Computed values

compound & space group & case & functional & remark & result \\
\hline
EuGa4 & I4/mmm & - & PBE & - & ΔH_f -0.45 eV atom⁻¹ \\
R8 silicon & R-3, no. 148 & neutral interstitial H (H_{i}), supercell of 32 atoms & WC & doubtful & total spin moment m_s of the cell 0.097 Bohr magnetons; largest local spin magnetic moment μ_spin 0.009 Bohr magnetons \\
HfTiSe4 & Pc & (010) surface, 12.9 Å film & PBEsol & - & EA 5.19 eV \\
CaGeSi & R3m, no. 160 & - & MACE-MPA-0 (machine-learned potential) & - & bulk modulus B 65 GPa \\